## MoSeTe in R3m, freestanding sheet, 4 ML
PBE+D3(BJ) results
average distance from each atom to its closest neighbor: 2.595 Å
thickness t measured between outermost atomic centres: 23.28 Å
mean layer spacing: 6.597 Å

## alpha-quartz silica, (0001) face, 9.2-Å-thick slab
DFT-LDA results
CBM depth below vacuum: 5.02 eV
lab value: SiO2 (phase not stated): electron affinity = 0.9 eV